Simulation summary

| crystal | symmetry | functional | calculated energy gap [eV] |
|---|---|---|---|
| Ca6AlN5 | P63/mcm | HSE | 1.50 |